compound	symmetry	method	volume [Å^3/atom]
Ti2Ru2Co2ZnAl	P-4m2	r2SCAN+rVV10	12.9